Calculated properties

| formula | space group | case | functional | remark | result |
|---|---|---|---|---|---|
| alpha-Zn$_{3}$V$_{2}$O$_{8}$ | - | +0.8% biaxial strain in the (100) plane | r²SCAN | - | longest O bond length in the first coordination shell 2.196 angstrom; strain perpendicular to the (100) plane -0.779 % |
| Pb$_{2}$InNbO$_{6}$ | Amm2 | -2% biaxial strain in the (100) plane | PBE | - | longest O bond length in the first coordination shell 2.634 angstrom; strain perpendicular to the (100) plane 1.513 % |
| Li4ZrS3O | Cmc21 | +0.8% uniaxial strain along [100] | PBE | - | longest O bond length in the first coordination shell 2.129 angstrom; avg. transverse strain ε$_{T}$ -0.201 % |
| TaW$_{2}$O$_{8}$ | Amm2 | -0.8% uniaxial strain along [010] | PBEsol | - | longest O bond length in the first coordination shell 2.089 angstrom; avg. transverse strain ε$_{T}$ 0.161 % |
| H$_{4}$MnO$_{2}$Br$_{2}$ | C2/m | +3% uniaxial strain along [010] | r²SCAN | not the ground state | longest O bond length in the first coordination shell 0.976 angstrom; avg. transverse strain ε$_{T}$ -0.823 % |
| Hf2ZrTiO8 | Cm | at 8 GPa | r²SCAN | - | longest O bond length in the first coordination shell 2.164 angstrom; relative volume change -3.842 % |
| ZnSiO$_{3}$ | Imm2 | +1.2% biaxial strain in the (100) plane | PBEsol | - | longest O bond length in the first coordination shell 2.036 angstrom; strain perpendicular to the (100) plane -0.554 % |
| TiSiO$_{4}$ | Cmmm | -1.5% biaxial strain in the (001) plane | PBEsol | - | longest O bond length in the first coordination shell 1.956 angstrom; strain perpendicular to the (001) plane 0.933 % |
| Ba$_{2}$HfPbO$_{6}$ | P4/mmm | -2.4% uniaxial strain along [001] | r²SCAN | doubtful | longest O bond length in the first coordination shell 2.128 angstrom |
| InGa$_{3}$O$_{6}$ | Cm | -1% uniaxial strain along [100] | PBE | - | longest O bond length in the first coordination shell 2.221 angstrom; avg. transverse strain ε$_{T}$ 0.295 % |
| Rb$_{2}$TeO$_{3}$ | C2/m | -2% biaxial strain in the (010) plane | PBEsol | - | longest O bond length in the first coordination shell 1.873 angstrom; strain perpendicular to the (010) plane 1.497 % |
| Ba3HfZr2O9 | Cmmm | -3% biaxial strain in the (001) plane | PBEsol | - | longest O bond length in the first coordination shell 2.124 angstrom; strain perpendicular to the (001) plane 1.682 % |